DFT results

formula & symmetry & theory & E_mix (ref. SeO3 and WO3, both P6322) [meV/atom] \\
\hline
WSe3O12 & C2 & PBEsol & -9.195 \\
WSeO6 & P312 & MACE-MPA-0 (machine-learned potential) & -16.82 \\